Calculated properties

crystal & system & method & remark & AR_↑ [fΩ m²] & specific resistance of the spin-down channel [fΩ m²] \\
\hline
CsCl-type RuAl(110) / 7.9 O atoms nm⁻² / CsCl-type RuAl(110) & stacking from bottom to top, close-packed rows parallel & LDA + Landauer transport & the same calculation in r2SCAN missed its lab check on sharp joins of pure metals; an idealized interface; its magnetic state is unsure & 3.74 & 3.74 \\
fcc Cu(001)/Cu(001) interface with 15.6 × 10¹⁴ O atoms/cm² between the two sides & stacking from bottom to top, close-packed rows parallel & r2SCAN + Landauer transport & this method missed its lab check on sharp joins of pure metals; an idealized interface; it has moments that may be an artifact; a lower structure may exist & 6.75 & 9.02 \\
Mn on the Ni site at the Σ3 (112)[1-10] symmetric tilt grain boundary of CsCl-type NiAl & solute coverage 1.24 atoms/nm² & r2SCAN + Landauer transport & this method missed its lab check on pure metals' clean boundaries; what a magnetic solute adds depends strongly on the functional; may not be converged & 0.588 & 1.21 \\
Mn-doped (10-12)[1-210] symmetric tilt grain boundary in hcp Ru & substitutional at Ru site, 5.84 solute atoms/nm² & r2SCAN + Landauer transport & this method missed its lab check on pure metals' clean boundaries; the functionals differ widely on the added resistance; what a magnetic solute adds depends strongly on the functional; the functionals differ on the solute's moment; may not be converged & 1.08 & 1.15 \\